LC-ωPBE gives YScO4 (Cm) a calculated E_gap of 11.18 eV.